When a surface Si atom (bonded to 4 Ni and Si, and to F of the adsorbate; 0.1 Å above the adsorbate-free surface's top heavy atom) beside reacted CF2 (split into CF (on Ni and Si) and F (on Si)) on bare NiSi (010) substrate (Pnma axes, b < a, c) (coverage 0.89 per nm²) is calculated with RPBE ΔSCF on r2SCAN+rVV10 geometries (remark: its lab check passed, but had no case like this; the thin slab distorts; the surface is metastable, as it has a lower form; other products may be lower), the BE(Si 2p3/2) relative to the Fermi edge with single-line experimental calibration is 100.03 eV and the Si 2p3/2 CLS relative to the substrate component is 0.36 eV.
When a Ga atom (neighbours O at 1.85, 1.86, 1.89 and 1.89 Å; nearest metal Ga at 2.95 Å; 2.96 Å from the defect) at interstitial H (charge 0; as H on metal; nearest metals Ga at 1.8 Å, Ga at 1.9 Å, Ga at 2.4 Å, Ga at 2.9 Å and Ga at 3.0 Å) in amorphous Ga2O3 is calculated with HSE06 on r2SCAN geometries (remark: a learned potential made the glass; the structure isn't a minimum in HSE06; this form is never the stable one in HSE06), the s-channel spin population in the atom's projector augmented-wave sphere is 0.002 electrons, the atomic p spin population (PAW sphere) is 0.003 electrons and the d-orbital spin population in the atom's PAW sphere is 0.002 electrons.
We ran rev-vdW-DF2 on MoNCl$_4$_ads + H_ads → MoNCl$_3$_ads + HCl_ads on Mo$_2$N(001) (β phase, Mo/N-terminated) (remark: this method missed its lab check; the saddle is only one stage's, and another may be higher; DFT didn't follow the whole path; the saddle is mainly another motion than the bond's breaking) and found that its E$_{TS}$ − E$_{IS}$, with the reactants adsorbed separately as the initial state is 2.48 eV.
When an O atom (bonded to 2 Ga and 1 Zn; 3.52 Å from the defect) at an O vacancy holding one H (charge +1; as H on metal; the missing O was bonded to 1 In, 1 Ga and 1 Zn; nearest metals Zn at 1.8 Å, In at 2.2 Å, Ga at 2.7 Å, Zn at 3.3 Å and Zn at 3.7 Å) in amorphous In-Ga-Zn-O (In:Ga:Zn = 1:3:2) is calculated with HSE06 on r2SCAN geometries (remark: such values missed their lab check; a learned potential made the glass), the ¹⁷O NMR quadrupolar coupling parameter C_Q is 5.22 MHz.